DFT-HSE06 predicts that NaGeS2 in P2/m has a magnetic moment of 0.00 μB/atom.